Simulation summary

intermetallic LaPd$_8$In$_2$ in P$\bar{1}$ / DFT-PBEsol (remark: doubtful: it relaxed to a cell whose proportions differ from the given one's by over 8%) / atomic volume: 16.7 Å³ per atom
titanium indium nitride Ti$_2$InN in R$\bar{3}$m / DFT (LDA) / near-Fermi-level density of states (DOS, window half-width ≈ 0.4 eV): 0.579 states/eV per atom
strontium calcium vanadium oxide Sr$_2$CaV$_2$O$_8$ in Cm / DFT-HSE06 / calculated band gap: 5.28 eV
cesium thallium oxide CsTlO$_2$ in R$\bar{3}$m / MACE-MPA-0+D3(BJ) (machine-learned potential) / bulk modulus: 74 GPa
bismuth rhodium bromide BiRhBr$_6$, point defect V$_{Bi}^{0}$ in a sheet, 32-atom host supercell / vdW-DF2 / CBM depth below vacuum: 6.72 eV
TaCrB4 in P6/mmm, (11-20) surface, 9.2 Å film / DFT-HSE06 (remark: doubtful: it includes the strain energy of another functional's geometry) / surface formation energy: 3.39 J/m^2
intermetallic RhBi$_2$ (001) surface in P2$_1$/c, d$_{slab}$ = 9.3 Å / mBEEF / E$_{vac}$ − E$_F$: 4.50 eV
intermetallic MgLa$_4$Zn$_3$ in Pmmm, point defect Ca$_{La}$ (next to 6 La, 2 Mg and 6 Zn), 1-in-16 replacement / DFT-r2SCAN / near-Fermi-level density of states (DOS, window half-width ≈ 0.4 eV): 0.919 states/eV per atom
Fe4Pt2Pd2Ni in C2/m, (100) surface, 16.1 Å film / DFT-r2SCAN / surface formation energy: 2.03 J/m^2
intermetallic Mg$_2$NbRh$_4$In in P4/mmm, point defect Ga$_{In}$, 1-in-4 replacement / DFT-r2SCAN / a: 4.369 angstrom / cell length c: 6.367 angstrom / average nearest-neighbor distance at the 14-coordinate dopant site: 2.862 angstrom / atomic volume change ΔΩ/Ω$_0$: -1.357 %
In$_4$P$_3$Sb in Pmm2, point defect V$_{Sb}^{0}$, 32-atom cell, chemical potentials of the pure elements / DFT-HSE06 (remark: doubtful: it includes the strain energy of another functional's geometry) / ΔE$_f$: 2.20 eV
V3Ag2 in I4/mmm, Ti substituting for V (8-fold site), 1 in 15 / DFT-HSE06 (remark: doubtful: it includes the strain energy of another functional's geometry) / energy of substitution: 0.59 eV
M'-type TaGdO$_4$, point defect C$_{O}$ (3-fold site), doped with 12.5% carbon / PBE0-1/3 (remark: doubtful) / calculated largest spacing between adjacent energy levels near the Fermi level: 3.659 eV
B2 AlRu in Pm$\bar{3}$m / rev-vdW-DF2 / near-Fermi-level density of states (DOS, window half-width ≈ 0.4 eV): 0.764 states/eV per atom
barium gallium germanide BaGaGe in P$\bar{6}$m2 / HISS+SOC / calculated band gap: 0.00 eV
cesium nickel bromide Cs$_2$NiBr$_5$ in I4mm, (100) surface plane, d$_{slab}$ = 7.5 Å / DFT-HSE06 (remark: doubtful: it includes the strain energy of another functional's geometry) / surface formation energy: 0.09 J/m^2
Ag$_3$PSe$_4$ in Pmn2$_1$, point defect Si$_{Se}$ (site 1 of 3), doped with 12.5% silicon / SCAN (remark: doubtful) / net spin magnetic moment per cell: 0.355 μB / maximum site-projected spin moment: 0.076 μB
chalcopyrite GaAgTe$_2$, point defect Mo$_{Ag}$, 1-in-8 replacement / DFT-HSE06 (remark: doubtful: it includes the strain energy of another functional's geometry) / energy of substitution: 3.49 eV
NiO$_2$F in C222$_1$, point defect V$_{Ni}^{0}$, 32-atom host supercell / DFT-r2SCAN / near-Fermi-level density of states (DOS, window half-width ≈ 0.4 eV): 0.159 states/eV per atom / spin polarization around the Fermi energy: 85.40 % / net spin magnetic moment per cell: 4 μB / maximum site-projected spin moment: 1.308 μB
In$_6$AsSb$_5$ in Amm2, point defect V$_{Sb}^{0}$ (next to 6 In and 2 Sb), 24-atom cell, chemical potentials of the pure elements / DFT-PBEsol / ΔE$_f$: 0.79 eV
CdAs2 in I4122, Na substituting for Cd, 1 in 8 / DFT-PBEsol / energy of substitution: 0.14 eV
ZrF4, neutral F vacancy in a sheet, 40-atom cell, Zr-rich / DFT-r2SCAN (remark: doubtful: it includes the strain energy of another functional's geometry) / ΔE$_f$: 1.35 eV
Ca2Fe2Ge2N in C2/m, (010) surface, 5.9 Å film / DFT-PBEsol / near-Fermi-level density of states (DOS, window half-width ≈ 0.2 eV): 0.669 states/eV per atom / spin polarization around the Fermi energy: -11.05 % / maximum site-projected spin moment: 0.999 μB
Ba2Rh3PdSb4 in P-4m2, neutral Sb-on-Rh antisite (5-fold site), 30-atom cell, from the pure elements / DFT-HSE06 (remark: doubtful: it includes the strain energy of another functional's geometry) / ΔE$_f$: 1.19 eV
stannite CdCu$_2$SiTe$_4$ in I$\bar{4}$2m, point defect Mo$_{Cu}$, 1-in-8 replacement / DFT-HSE06 / calculated largest spacing between adjacent energy levels near the Fermi level: 0.325 eV / calculated occupied-unoccupied gap: 0.141 eV / maximum site-projected spin moment: 1.889 μB
hafnium gallium antimonide Hf$_6$GaSb$_2$ in P$\bar{6}$2m / HISS / atomic volume: 21.0 Å³ per atom
intermetallic Mg$_2$PtSn (110) surface in P4/mmm, d$_{slab}$ = 6.6 Å / DFT (LDA) / surface formation energy: 1.13 J/m^2
intermetallic Rh$_2$NiAl$_3$ in P4/mmm / DFT-PBEsol / near-Fermi-level density of states (DOS, window half-width ≈ 0.2 eV): 0.421 states/eV per atom
Sr$_4$Sb$_2$O (100) surface in I4mm, d$_{slab}$ = 9.9 Å / DFT-PBEsol / surface formation energy: 0.72 J/m^2
intermetallic CuIn$_4$ in C2/m, point defect C$_{i}^{0}$, 30-atom supercell, In-rich conditions / DFT-HSE06 (remark: doubtful: it includes the strain energy of another functional's geometry) / ΔE$_f$: 3.08 eV
intermetallic WPt$_3$CuAg in I4/mmm / DFT-PBEsol / near-Fermi-level density of states (DOS, window half-width ≈ 0.4 eV): 0.631 states/eV per atom / energy of mixing ΔE$_{mix}$ (reference states: WPt$_3$Cu$_2$ and WPt$_3$Ag$_2$, both in space group P4/mmm): 29.33 meV/atom
YCu2Zn in Pnma, neutral Cu vacancy (9-fold site), 32-atom cell / r2SCAN+D3(BJ) / near-Fermi-level density of states (DOS, window half-width ≈ 0.4 eV): 0.498 states/eV per atom